Calculated properties

MnFeGaGe2 in P3m1, no. 156 was studied in r2SCAN, where its bulk modulus B equals 91 GPa.
CoHfF6 in P21/c was studied in r2SCAN+U, where its crystal density equals 4.81 g cm⁻³ and its formation energy with respect to competing phases equals 16 meV atom⁻¹.
Ni2MnTeO6 in R3, no. 146 was studied in r2SCAN+U, where its maximum on-site magnetic moment equals 4.11 μB, its magnetization equals 0.11 T and its ferromagnetic stabilization energy relative to the lowest competing magnetic order equals -26 meV per magnetic atom.
MnCuZn2Sb2 in P-4m2 was studied in r2SCAN, where its maximum on-site magnetic moment equals 3.54 μB, its magnetization equals 0.00 T, its modulus of the electron spin polarization P(E_F) equals 0.0 % and its ferromagnetic stabilization energy relative to the lowest competing magnetic order equals -6 meV per magnetic atom.
Within HSE06, Ca2CO4 in Pnma, no. 62 is found to have a computed E_g of 7.12 eV.
NdMnIr3B in P6/mmm was studied in r2SCAN (remark: 4f moments left out), where its net magnetic moment μ equals 0.00 Bohr magnetons per atom.
CsCeNb2O7 in P4/mmm, no. 123 was studied in r2SCAN, where its crystal density equals 5.52 g cm⁻³, its formation energy with respect to competing phases equals 19 meV atom⁻¹ and its atomization energy per atom equals 6.47 eV atom⁻¹.
monoclinic NaNiO2 was studied in r2SCAN+U, where its net magnetic moment μ equals 0.00 Bohr magnetons per atom.
Within PBE+U, FeVMoO7 in P-1, no. 2 is found to have a crystal density of 3.49 g cm⁻³.
Within r2SCAN, NdBi2O4Br in P4/mmm, no. 123 (remark: 4f moments left out) is found to have a net magnetic moment μ of 0.00 Bohr magnetons per atom.
Within r2SCAN, RbCdIn2P3 in P3m1, no. 156 is found to have a heat of formation of -0.40 eV atom⁻¹.
NaSc2O4H in P-3m1 was studied in r2SCAN, where its heat of formation equals -2.93 eV atom⁻¹.
Within PBE, fcc ScH2 is found to have a shear elastic modulus of 66 GPa and a Young's modulus of 161 GPa.
Within r2SCAN+rVV10, 2H-GdI2 is found to have a crystal density of 6.24 g cm⁻³, a formation energy with respect to competing phases of -72 meV atom⁻¹ and an atomization energy per atom of 3.93 eV atom⁻¹.
Within r2SCAN linear response, mean field, NiMnS2 in P-3m1, no. 164 (transition: Curie) is found to have a Curie temperature T_C in the mean-field approximation (linear-response method) of 704 K.
Within r2SCAN+rVV10, Rb2Pb2S3 in C2/c, no. 15 is found to have a bulk modulus B of 19 GPa.
Within r2SCAN+rVV10, TlTiF4 in C2/c, no. 15 (remark: the magnetic order is undecided) is found to have a net magnetic moment μ of 0.17 Bohr magnetons per atom.
Within r2SCAN, TlYO2Cl2 in Pmmn, no. 59 is found to have a crystal density of 5.43 g cm⁻³, a formation energy with respect to competing phases of 36 meV atom⁻¹ and an atomization energy per atom of 4.52 eV atom⁻¹.
Ba2InO2N in Cmc2_1, no. 36 (compare: mixture) was studied in PBE, where its DFT-PBE atomic volume equals 19.20 A^3/atom and its ΔE_f (PBE) equals -1.542 eV atom⁻¹.
Within r2SCAN, VCoNi5 in Cm is found to have a heat of formation of -0.09 eV atom⁻¹.
Within r2SCAN, CeOs2Si2 in I4/mmm, no. 139 is found to have a crystal density of 11.11 g cm⁻³, a formation energy with respect to competing phases of -110 meV atom⁻¹, an atomization energy per atom of 6.69 eV atom⁻¹ and a DOS at E_F of 0.83 per eV per atom.
Within HSE06, Mg3Zn2BeN4 in I2_12_12_1, no. 24 is found to have a heat of formation of -0.50 eV atom⁻¹.
Hg2ReO4(OH) in P-1, no. 2 was studied in r2SCAN+rVV10, where its mean atomic volume equals 16.4 A^3/atom.
Cs2KNiF6 in I4/mmm, no. 139 was studied in r2SCAN+U, where its heat of formation equals -2.67 eV atom⁻¹.